Simulation summary

Within transition-state theory on r²SCAN+rVV10, one NO molecule in amorphous organosilicate dielectric (SiCOH) averaging 0.67 methyl groups per silicon atom (simulated as Si27C18O45H54) (at the migration bottleneck of one glass model, centred 1.87 Å from the nearest atom before gas insertion, tightest contact 2.32 Å from guest O to host H) (remark: not checked against measurements; the glass is a bond-switching model; the search can miss sites where the gas takes an electron or reacts; uncertain by an order of magnitude or more; a real film may be far more permeable) is found to have a log10 of the permeability in mol/(m s Pa) (that cell's, dilute gas, 25 °C) of -21.5, a log10 of the permeability in mol/(m s Pa) (that cell's, dilute gas, 200 °C) of -19.1 and a log10 of the permeability in mol/(m s Pa) (that cell's, dilute gas, 400 °C) of -17.9.
Within r²SCAN+rVV10, wurtzite AlN with B on 8.33% of the cation sites ((0001) film at -2% biaxial strain, one quasi-random Al44B4N48 cell, single domain) (remark: not checked against measurements) is found to have a piezoelectric constant e33 of 0.93 C/m², a piezoelectric constant e31 of -0.66 C/m², a piezoelectric constant e15 of -0.41 C/m² and a piezoelectric constant e31,f of a clamped film of -0.91 C/m².
the gas-phase reaction Ta(SiCl3)Cl4 → TaCl4 + SiCl3 was studied in a collision-limit estimate on ωB97M(2)//PBE0-D3(BJ) (remark: not checked against measurements), where its log10 of an upper bound on the high-pressure rate constant in s⁻¹ (200 °C) equals -2.3, its log10 of an upper bound on the high-pressure rate constant in s⁻¹ (300 °C) equals 1.5 and its log10 of an upper bound on the high-pressure rate constant in s⁻¹ (400 °C) equals 4.2.
Within scalar-relativistic r²SCAN, an isolated pair of neutral He and Re atoms (lowest electronic state found, the interaction energy over the bare nuclei's repulsion) (remark: not checked against measurements; lacks spin-orbit coupling, which matters here) is found to have a screening function (2 Å apart) of 0.000769, a screening function (2.2 Å apart) of 0.000544, a screening function (2.4 Å apart) of 0.000386, a screening function (2.6 Å apart) of 0.000272, a screening function (2.8 Å apart) of 0.000190 and a screening function (3 Å apart) of 0.000132.
[Bi(NH3)4(H2O)4]3+ (solvent: water) (distorted dodecahedral, singlet) was studied in B3LYP-D4/C-PCM with no outer waters, where its shortest bond length from Bi to ammonia equals 2.407 Å, its longest bond length from Bi to ammonia equals 2.524 Å, its shortest bond length from Bi to water equals 2.637 Å and its longest bond length from Bi to water equals 2.973 Å.
Within CCSD(T)//PBE0-D3(BJ), the gas-phase reaction CrO2Cl2 + NH3 → CrO2Cl(NH2) + HCl (remark: not checked against measurements; the program warned about an electronic state; the barrier from the reactants' complex may be much higher) is found to have an activation enthalpy at 298 K (one step, from separated reactants) of 72.9 kJ/mol.
Within r²SCAN on HSE06 geometries, the O–vacancy pair (V_C–O_C) in diamond (C) (charge -2, spin 1, about Cs symmetry, nucleus: C with 4 C at 1.54 to 1.56 Å, 4.42 Å from the atom with the most spin, mean of 2 alike) (remark: in a test radical the isotropic part was over 25% off the all-electron value) is found to have an isotropic ¹³C hyperfine coupling a of 16.0 MHz and an axial ¹³C hyperfine coupling b (A∥ = a + 2b) of 1.95 MHz.
Within LAK on r²SCAN geometries, an In atom (bonded to 4 O and 1 H; to 5 O without the defect; 2.09 Å from the defect) at an O vacancy holding one H (charge -1; as H on metal; the missing O was bonded to 1 In and 2 Zn; nearest metals In at 1.7 Å, Zn at 1.8 Å, Zn at 1.9 Å, Zn at 2.5 Å and Zn at 3.2 Å) in underdense amorphous InGaZnO4 of density 5.24 g/cm³ (remark: such values missed their lab check, which had only other elements; a learned potential made the glass; metals trap two of the electrons, and in HSE06 such forms are almost never as stable as charge +1) is found to have a quadrupole coupling C_Q of ¹¹⁵In of -223 MHz.
Within GGA-PBEsol, polar orthorhombic (Pca21) Hf0.5Zr0.5O2 with Ba on 3.12% of the cation sites and compensating vacancies on 1.56% of the O sites (stress-free, one quasi-random Zr16Hf15BaO63 cell, uniform polarization reversal with the polar and spacer layers swapping roles) (remark: the same calculation in r2SCAN+rVV10 missed its lab check; real films switch at far lower fields) is found to have an intrinsic coercive field from the path's steepest slope (forward) of 11.6 MV/cm and an intrinsic coercive field from the path's steepest slope (backward) of 10.1 MV/cm.
Within r²SCAN+rVV10, MoO2Cl2 adsorbed on a full inhibitor layer of benzenethiol (bound by PhSH → C6H5* + S* + ½ H2; 2.0 per nm²) on bare (110) face of molybdenum (slab cell with a surface area of 1.54 nm²) (remark: not checked against measurements) is found to have a molecular adsorption energy (negative if bound) of -2.18 eV.
A substitutional Ru impurity at the Ti site (Ru_Ti) in anatase (TiO2) (chemical potentials referenced to the elemental phases) was studied in r²SCAN with HSE06 band edges (remark: not checked against measurements), where its formation energy with Fermi level in mid gap equals 6.84 eV and its most stable charge with Fermi level in mid gap equals 1 e.
An O atom (bonded to 3 In; 3.45 Å from the defect) at an O vacancy (charge +2; the missing O was bonded to 4 In; nearest metals In at 2.5 Å, In at 2.6 Å, In at 2.6 Å, In at 2.8 Å and In at 3.3 Å) in amorphous In2O3 was studied in r²SCAN (remark: not checked against measurements; a learned potential made the glass; without the cell's charged background, about 0.2 eV higher per unit of positive charge; with the core hole its sign may differ), where its initial-state O 1s binding-energy shift (relative to its element's mean in the defect-free film) equals -0.01 eV and its initial-state O 1s binding-energy shift (relative to the same atom without the defect) equals 0.04 eV.